First-principles data

Task: estimate the r2SCAN (VASP, relaxed) result for In for Si in plane 2 (site 1, with 4 Si as neighbours) at a contact of amorphous Ti0.33Si0.67 on Si, sample 4.
Answer: segregation energy with respect to a bulk site -0.372 eV, electron Schottky barrier shift Δφ$_{Bn}$ 0.199 eV and dopant-induced volume change 5.07 Å³

Q: What does r2SCAN (VASP, relaxed, spin orbit: False) give for In_Si at the a-Ni$_{0.50}$Si$_{0.50}$/Si contact (plane 3, site 4, 4 Si neighbours, sample 3)?
A: The segregation energy with respect to a bulk site is -0.45 eV, the electron Schottky barrier shift Δφ$_{Bn}$ is 0.313 eV and the dopant-induced volume change is 6.08 Å³.

Q: What does PET-MAD (a learned potential, unrelaxed) give for the S-doped a-Ti$_{0.50}$(Si,Ge)0.50 contact on Si$_{0.5}$Ge$_{0.5}$ (sample 11, dopant on Si site 2 in the film, next to 2 Ge + 2 Si)?
A: The segregation energy with respect to a bulk site is -1.41 eV.

Task: estimate the r2SCAN (VASP, relaxed) result for an amorphous Ti$_{0.50}$Si$_{0.50}$ contact on Si (wide sample 6) with Se in place of the Si atom at site 14 in the film (adjacent to 5 Ti and 2 Si).
Answer: segregation energy with respect to a bulk site -1.75 eV, electron Schottky barrier shift Δφ$_{Bn}$ 0.0134 eV and dopant-induced volume change 2.85 Å³

Q: What does r2SCAN (our DFT code, unrelaxed) give for Ga for Si in plane 3 (site 1, with 2 Ge and 2 Si as neighbours) at a contact of amorphous Ti0.50(Si,Ge)0.50 on Si0.5Ge0.5, sample 2?
A: The segregation energy with respect to a bulk site is -0.347 eV and the electron Schottky barrier shift Δφ$_{Bn}$ is 0.408 eV.

Task: estimate the r2SCAN (VASP, relaxed, force limit: 0.01, spin orbit: False) result for Sb for Si in plane 3 (site 1, with 4 Si as neighbours) at a contact of amorphous Ti0.50Si0.50 on Si, sample 7.
Answer: segregation energy with respect to a bulk site 0.0335 eV, electron Schottky barrier shift Δφ$_{Bn}$ -0.383 eV and dopant-induced volume change 8.28 Å³

Q: What does HSE06 + SOC give for the In-on-Si substitution with 1 Ti, 3 Ge and 1 Si neighbours at the a-Ti$_{0.33}$(Si,Ge)0.67-on-Si$_{0.5}$Ge$_{0.5}$ contact (layer 1, site 2, sample 3)?
A: The segregation energy with respect to a bulk site is -1.24 eV and the electron Schottky barrier shift Δφ$_{Bn}$ is 0.354 eV.

Q: What does PET-MAD (a learned potential, unrelaxed) give for the As-on-Si substitution with 3 Ti, 2 Ge and 1 Si neighbours at the a-Ti$_{0.62}$(Si,Ge)0.38-on-Si$_{0.5}$Ge$_{0.5}$ contact (layer 1, site 1, sample 3)?
A: The segregation energy with respect to a bulk site is -0.852 eV.

Q: What does r2SCAN (VASP, relaxed) give for Sn for Si in the film (site 10, with 6 Ti and 3 Si as neighbours) at a contact of amorphous Ti0.50Si0.50 on Si, sample 14?
A: The segregation energy with respect to a bulk site is 1.09 eV, the electron Schottky barrier shift Δφ$_{Bn}$ is -0.0209 eV and the dopant-induced volume change is 5.48 Å³.

Q: What does PET-MAD (a learned potential, unrelaxed) give for Ga for Si in plane 2 (site 4, with 1 Ti and 4 Si as neighbours) at a contact of amorphous Ti0.50Si0.50 on Si, sample 15?
A: The segregation energy with respect to a bulk site is -0.305 eV.

Task: estimate the HSE06 + SOC result for P_Si at the a-Ti$_{0.33}$Si$_{0.67}$/Si contact (plane 4, site 1, 4 Si neighbours, sample 3).
Answer: segregation energy with respect to a bulk site -0.625 eV and electron Schottky barrier shift Δφ$_{Bn}$ -1.05 eV

Task: estimate the HSE06 + SOC result for a substitutional boron impurity at the a-Ti$_{0.33}$(Si,Ge)0.67-on-Si$_{0.5}$Ge$_{0.5}$ contact (sample 1, atomic plane 3, Si site 2, first shell of 2 Ge and 2 Si).
Answer: segregation energy with respect to a bulk site -0.0353 eV and electron Schottky barrier shift Δφ$_{Bn}$ 0.695 eV